| Compound | Space group | Functional | Result |
|---|---|---|---|
| rhombohedral Mo₂CrSe₂S₄ | R3m | r2SCAN+rVV10 | hole mass (in the ab plane) 0.81 m_e; hole mass (along c) 1.4 m_e |
| orthorhombic Ba₂Ge₂Se₅ | Pnma | r2SCAN+rVV10 | hole mass (along b) 0.76 m_e; hole mass (along a) 2.7 m_e; hole mass (along c) 7.2 m_e |
| orthorhombic ZrBiAgS₄ | Imma | r2SCAN | hole mass (along c) 0.38 m_e; hole mass (along a) 0.72 m_e; hole mass (along b) 0.81 m_e |
| LaTiSi2O7 | C2 | r2SCAN+U | hole mass (at 26° from [101]) 20 m_e; hole mass (along b) 38 m_e |
| tetragonal TlK₄Br₅ | I4/m | r2SCAN+rVV10 | hole mass (in the ab plane) 22 m_e; hole mass (along c) 0.32 m_e |
| orthorhombic PbVO₅SeF | Pbca | r2SCAN | hole mass (along b) 3.5 m_e; hole mass (along c) 4.0 m_e; hole mass (along a) 5.1 m_e |
| tetragonal SrCu₄TiO₁₇P₄ | P42₁2 | r2SCAN | hole mass (in the ab plane) 22 m_e |
| monoclinic C₁₇H₁₈Br₂N₂O | C2/c | r2SCAN+rVV10 | hole mass (at 2° from [10−1]) 4.8 m_e; hole mass (at 18° from [101]) 6.6 m_e; hole mass (along b) 14 m_e |